DFT results

Task: estimate the one-shot HSE06 on r2SCAN+rVV10 orbitals and geometries result for a free-standing (111) film of 5 cation layers cut from polar orthorhombic (Pca21) HfO2 (polar axis c, at -3% biaxial strain, with 1 × (OH⁻ added on the positive face and H⁺ added on the negative face) per 42 Å² cell) (remark: not checked against measurements; sensitive to the arrangement of H; the k-mesh can miss a band edge).
Answer: electron affinity (from the bulk band edge, polarization's positive face) 1.28 eV and electron affinity (from the bulk band edge, polarization's negative face) 1.24 eV

Task: estimate the harmonic transition-state theory on rev-vdW-DF2 result for the elementary step MoHO2Br* + H* → MoO2Br* + H2* on Mo(110) (remark: this method missed its lab check on barriers).
Answer: log10 of the forward rate constant in s⁻¹ (200 °C, per site at unit coverages) 1.5, log10 of the forward rate constant in s⁻¹ (300 °C, per site at unit coverages) 3.7, log10 of the forward rate constant in s⁻¹ (400 °C, per site at unit coverages) 5.2 and log10 of the backward rate constant in s⁻¹ (300 °C, per site at unit coverages) 10.3

Task: estimate the r²SCAN result for Si on Ga's site next to Si on Ga's site in InGaZnO4 (P2/m) (Ga and Zn ordered in rows, charge +2) (remark: such values missed their lab check, which had only other elements).
Answer: initial-state Zn 2p binding-energy shift from the perfect crystal (mean over 4 atoms 2.8 Å from the defect's centre) 0.79 eV and initial-state Ga 2p binding-energy shift from the perfect crystal (mean over 2 atoms 3.6 Å from the defect's centre) 0.84 eV

Q: What does rev-vdW-DF2 give for the formation of Mo(NH2)Br3* and H* from Mo(NH3)Br3* on the Mo/N-terminated β-Mo2N(001) slab (remark: the barrier may be far too high, as the path may not begin at the reactant's lowest pose)?
A: The N-H distance in the transition state (breaking bond) is 1.35 Å, the magnitude of the transition state's imaginary frequency (rigid slab) is 1163 cm-1, the net Bader charge on the adsorbate in the transition state is -0.93 e and the zero-point correction to the forward barrier is -0.17 eV.

Q: What does r2SCAN+rVV10 give for a C atom (bonded to O and Co; one of 6 alike) of intact adsorbed dicobalt hexacarbonyl tert-butylacetylene on Ir(111), with a quarter layer of O in fcc hollows (2×2) (coverage 0.98 per nm²) (remark: at best metastable, as a reacted form is lower)?
A: The bond length C-O is 1.14 Å, the bond length C-Co is 1.77 Å and the height above the adsorbate-free surface's top heavy atom is 2.1 Å.

Q: What does optB88-vdW//r2SCAN+rVV10 give for the reaction O-H* + Ru(dmbd)(CO)3 → O-Ru(CO)3(dmbd·H)* (Ru(dmbd)(CO)3 = tricarbonyl(2,3-dimethylbutadiene)ruthenium) at a full inhibitor layer of (dimethylamino)trimethylsilane (bound by SiMe3(NMe2) + H* → SiC3H9* + C2H7N; 2.8 per nm²) on amorphous SiO2 with 4.1 OH per nm² (1.45 nm² cell) (remark: not checked against measurements; one patch of a glass that a learned potential made; the slab has a lower form)?
A: The reaction energy (from the separated reactants to the adsorbed products) is 1.07 eV.

Task: estimate the CCSD(T)//PBE0-D3(BJ) result for the gas-phase reaction GaMe2(NMe2) → GaMe2 + NMe2 (remark: not checked against measurements).
Answer: bond dissociation enthalpy at 298 K 347.7 kJ/mol

Task: estimate the r2SCAN+rVV10//rev-vdW-DF2 result for RuF4(ads) → RuF3(ads) + F(ads) on the Ru(0001) surface (remark: the same calculation in rev-vdW-DF2 missed its lab check).
Answer: activation barrier from the adsorbed reactant 0.31 eV

Task: estimate the r2SCAN+rVV10 result for Al0.75Sc0.25N (wurtzite), Ga content 16.7% of cation sites ((0001) film, -3% biaxial strain, one Al28Sc12Ga8N48 SQS) (remark: not checked against measurements).
Answer: static permittivity perpendicular to c (at fixed strain) 9.04 and static permittivity along c (at fixed strain) 10.70

Task: estimate the transition-state theory on HSE06-D3(BJ)//r2SCAN+rVV10 with a ωB97M-V cluster correction result for the reaction SiH3CH3(g) → SiH2CH3* + H* (dissociative adsorption) at the two atoms of one dimer (bare Si and bare Si) on otherwise Cl-terminated Si(001)-(2×1) (2.36 nm² slab cell) (remark: r2SCAN+rVV10 missed its lab check on barriers).
Answer: log10 of the rate constant of crossing the barrier in s⁻¹ (from the adsorbed state, 800 °C) 10.7 and log10 of the rate constant of crossing the barrier in s⁻¹ (from the adsorbed state, 1000 °C) 11.0

Task: estimate the r2SCAN ΔSCF on HSE06 geometries result for an O atom (bonded to 4 Hf at 2.03 to 2.32 Å; 2.5 Å from the defect's centre; 3.3 Å into the amorphous HfO2 from the interface) at an O vacancy (charge 0; 4.4 Å into the amorphous HfO2 from the interface) in a stack of a-HfO2 on a-In3GaZn2O8 (remark: atoms' shifts narrowly missed their lab check; one small model of the interface; includes this model's interface dipole).
Answer: core-level O 1s binding-energy shift (relative to the mean line inside the amorphous In3GaZn2O8 without the defect) -0.10 eV

Q: What does r²SCAN give for the Cu vacancy on Al-terminated θ-CuAl2(211) (bulk-terminated, minimum-surface-energy termination) (remark: not checked against measurements; its lowest form is Al vacancy plus Al on Cu's site; this ideal face wouldn't be stable in equilibrium)?
A: The effective formation energy (against the bulk, stoichiometric crystal at 300 °C) is 0.49 eV.